DFT results

## NbAl [Cmmm]
PBEsol results
calculated band-gap energy: 0.00 eV

## Th3P4-type trizirconium tetranitride
DD-RSH-CAM results
calculated band-gap energy: 1.54 eV
measured: band gap = 1.6 eV (cubic Th3P4 type, direct; spectroscopy combined with theory, soft X-ray spectroscopy)

## HfZr2MoN4 [P-6m2]
HSEsol results
calculated band-gap energy: 0.00 eV

## orthorhombic In4NAs3 [Pmm2], on the lattice of In4NP3
HSE06 results
calculated band-gap energy: 0.00 eV

## pyrite-type SiN2, +1% uniaxial strain along [111]
M05 results
calculated band-gap energy: 7.15 eV

## rhombohedral barium titanium oxide [R3m]
ωB97X results
calculated band-gap energy: 8.81 eV
measured: BaTiO3 (P4mm): band gap = 3.25 eV

## tetragonal Al2CS [P-4m2], +2.25% shear strain between [001] and [110]
MS2 results
calculated band-gap energy: 0.68 eV

## CsKNa2Se2 [P4mm]
HSE06 results
calculated band-gap energy: 2.83 eV

## K3H2F [I4/mmm]
rVV10 results
calculated band-gap energy: 3.83 eV

## Hf2Si3C5 [Imm2]
M06-SX results
calculated band-gap energy: 0.00 eV

## tetragonal Ba2CrNbS5O [I4mm]
HSE06 results
remark: not the ground state; doubtful: it relaxed to a cell whose proportions differ from the given one's by over 8%
calculated band-gap energy: 0.51 eV

## tetragonal lanthanum oxyselenide [I4/mmm], +0.5% biaxial strain in the (001) plane
r2SCAN+rVV10 results
calculated band-gap energy: 2.93 eV

## SrRuTeO6 [P312]
HSEsol results
calculated band-gap energy: 1.79 eV

## monoclinic KNaTl2Cl4 [P2/m], on the lattice of KNaTl2Br4
HISS+SOC results
calculated band-gap energy: 4.57 eV

## trigonal NaGeO6I [P312], -3% biaxial strain in the (0001) plane, other dimensions held
sX-LDA results
calculated band-gap energy: 5.94 eV

## trigonal SiGe [P3m1]
r2SCAN0 results
calculated band-gap energy: 1.75 eV
measured: Si0.5Ge0.5 (alloy, amorphous): optical gap = 1.45 eV (film, hydrogenated a-Si,Ge:H, about 50 at.% Ge, glow discharge, Tauc plot)